Computed values

DFT (r2SCAN) gives Co3Ni4Cu (space group No. 166) (remark: the magnetic order is undecided) a magnetic moment of 1.0 μB per atom. DFT (r2SCAN) predicts that Ca3SbP (space group No. 161) has a magnetic moment of 0.0 μB per atom. r2SCAN+rVV10 predicts that MgNi5As4 (space group No. 12) has a magnetic moment of 0.0 μB per atom. r2SCANh predicts that ZnSnWO6 (space group No. 60) has a magnetic moment of 0.0 μB per atom. r2SCAN+U gives TiGeO2 (space group No. 194) a magnetic moment of 0.0 μB per atom. DFT (r2SCAN) gives MgWB4 (space group P6/mmm) a magnetic moment of 0.0 μB per atom. DFT (r2SCAN) gives Y2TiN2 (space group No. 129) a magnetic moment of 0.0 μB per atom. DFT (r2SCAN) predicts that SrY2Se4 (space group P2/m) has a magnetic moment of 0.0 μB per atom. r2SCAN+U gives SrFeSi2O6 (space group Pbcn) a magnetic moment of 0.0 μB per atom. r2SCANh gives SrCu2O2 (space group No. 141) a magnetic moment of 0.0 μB per atom. r2SCAN+U gives CoO2 (cobalt(IV) oxide) (space group No. 60) a magnetic moment of 0.3 μB per atom. DFT (r2SCAN) predicts that CaPdO2 (space group No. 63) has a magnetic moment of 0.0 μB per atom. DFT (r2SCAN) predicts that Cd4Zn9Mn2Ge3S18 (space group No. 156) has a magnetic moment of 0.0 μB per atom. DFT (r2SCAN) predicts that PbHf3O8 (space group No. 111) has a magnetic moment of 0.0 μB per atom. r2SCAN+rVV10 predicts that ZrNbFe2Co2Ga2 (space group P-4m2) has a magnetic moment of 0.0 μB per atom. DFT (r2SCAN) gives GaHfN (space group No. 139) a magnetic moment of 0.0 μB per atom. DFT (r2SCAN) predicts that LiSc2TaN4 (space group No. 61) has a magnetic moment of 0.0 μB per atom. DFT (r2SCAN) gives YSiBO5 (space group No. 15) a magnetic moment of 0.0 μB per atom. DFT (r2SCAN) gives AlTi4N3 (space group P63/mmc) a magnetic moment of 0.0 μB per atom. r2SCAN+U predicts that CoO (cobaltous oxide) (space group No. 12) has a magnetic moment of 0.0 μB per atom. DFT (r2SCAN) predicts that Pd2AuGaO5 (space group No. 164) (remark: the magnetic order is undecided) has a magnetic moment of 0.0 μB per atom. DFT (r2SCAN) predicts that W4Si3 (space group No. 191) has a magnetic moment of 0.0 μB per atom. DFT (r2SCAN) predicts that Y2In3N5 (space group No. 194) has a magnetic moment of 0.0 μB per atom. DFT (r2SCAN) predicts that Cr5B3 (space group No. 140) has a magnetic moment of 0.0 μB per atom. r2SCAN+rVV10 gives Bi2IrO5 (space group Immm) a magnetic moment of 0.0 μB per atom. DFT (r2SCAN) predicts that RbCo3Ru4O12 (space group No. 204) has a magnetic moment of 0.0 μB per atom. DFT (r2SCAN) gives Zr2CoRh5 (space group P4/mmm) a magnetic moment of 0.0 μB per atom. DFT (r2SCAN) gives Fe3SnSi (space group P4/nmm) (remark: the magnetic order is undecided) a magnetic moment of 0.0 μB per atom. r2SCAN+rVV10 gives InWO3 (space group No. 2) a magnetic moment of 0.0 μB per atom. DFT (r2SCAN) gives NaCdP (space group No. 194) a magnetic moment of 0.0 μB per atom. r2SCAN+rVV10 predicts that AgSbSe (space group No. 62) has a magnetic moment of 0.0 μB per atom. DFT (r2SCAN) gives Al2MoO5 (space group No. 58) a magnetic moment of 0.0 μB per atom.